{"formula": "tI-Na₂ZnSn₅", "xc": "DFT-r2SCAN", "ρ_calc [g/cm^3]": 5.15, "atomisation energy per atom [eV/atom]": 2.66}
{"formula": "rubidium gold telluride RbAuTe", "sg": "Pmma", "xc": "r2SCAN+rVV10", "lowest optical phonon frequency at Γ [cm^-1]": 40, "highest Γ-point phonon frequency including LO–TO splitting [cm^-1]": 207}
{"formula": "ZnBeGeO4", "sg": "Pnma", "case": "temperature: 300", "xc": "DFT-r2SCAN", "direction-averaged phonon thermal conductivity of the isotopically pure crystal at 300 K from the Boltzmann transport equation with r2SCAN [W/(m K)]": 7.43, "four-phonon (4ph) share of scattering among the phonons responsible for heat transport at 300 K from the Peierls–Boltzmann equation in r2SCAN [%]": 9, "κ-weighted median phonon MFP (r2SCAN, BTE, 300 K) [nm]": 32.5}
{"formula": "SrPt2Al2", "sg": "P4/nmm", "xc": "DFT-r2SCAN", "net magnetic moment μ [Bohr magnetons per atom]": 0.00}